4H-NbSe₂ [P6̄m2, no. 187], 2D slab, thickness 1 layer; rev-vdW-DF2; near-Fermi-level density of states (DOS, window half-width ≈ 0.2 eV) 0.892 states/eV per atom
NiCu₆, (001)-oriented film, approximately 8 Å thick, {311} in cubic notation; PBEsol; near-Fermi-level density of states (DOS, window half-width ≈ 0.2 eV) 0.436 states/eV per atom
AuSn₂(0 0 1) surface [I4/mmm, no. 139], film thickness 6.5 Å; rev-vdW-DF2; near-Fermi-level density of states (DOS, window half-width ≈ 0.2 eV) 0.525 states/eV per atom
Mn₂GaSi [Pmn2₁, no. 31]; LDA; near-Fermi-level density of states (DOS, window half-width ≈ 0.2 eV) 0.944 states/eV per atom; spin polarisation in the vicinity of the Fermi level -32.16 %; max. atomic spin moment ms 2.137 Bohr magnetons
TiSi(0 1 0) surface [Cmmm, no. 65], film thickness 8.4 Å; LDA; near-Fermi-level density of states (DOS, window half-width ≈ 0.2 eV) 0.895 states/eV per atom
TiMoSi₄ [F222, no. 22]; LDA; near-Fermi-level density of states (DOS, window half-width ≈ 0.2 eV) 0.339 states/eV per atom
MgSnN2 [P-6m2]; LDA (remark: doubtful); near-Fermi-level density of states (DOS, window half-width ≈ 0.2 eV) 0.057 states/eV per atom
WPt [Pmma]; r2SCAN; near-Fermi-level density of states (DOS, window half-width ≈ 0.2 eV) 0.590 states/eV per atom; mean carrier speed at the Fermi energy 4.313 10⁵ m/s